Computed values

According to r2SCAN, Cr migration by the interstitial mechanism in Si2N2O (Cmc21) (path: the lowest for long-range travel along one line, charge +2) (remark: a rival form or path lies close; the supercell may bias an open shell's anisotropy; not checked against measurements) has a migration barrier at a hydrostatic volumetric strain of -1.5% of 0.315 eV, a migration barrier at a hydrostatic volumetric strain of +1.5% of 0.305 eV, a migration barrier Em (ε_biaxial = +2%, (001) plane) of 0.260 eV, a diffusion barrier under uniaxial [100] loading, strain -1% of 0.311 eV and a diffusion barrier under uniaxial [100] loading, strain +1% of 0.293 eV.